{"formula": "Ba2MgF6", "sg": "P-3m1", "case": "(10-10) facet, 14.9 Å thick film", "xc": "SevenNet-0 (machine-learned potential)", "E_surf [J/m2]": 0.6}